LDA run on tetragonal FePdAl2 intermetallic (P4/mmm) finished: formation energy from the elements = -0.74 eV per atom
r²SCAN run on orthorhombic Zn2InNO2 (Cmc21) finished: calculated density = 6.188 g/cm^3, average nearest-neighbor distance ⟨dNN⟩ = 2.000 Å, cell length a = 10.12 Å, unit cell dimension b = 5.765 Å, c-axis lattice parameter = 5.367 Å, avg. NN distance at the In site (4 neighbors) = 2.122 Å